compound  symmetry  method  net magnetization [T]  P(E_F) [%]
BaCrS₃  Cm  r²SCAN  0.21  88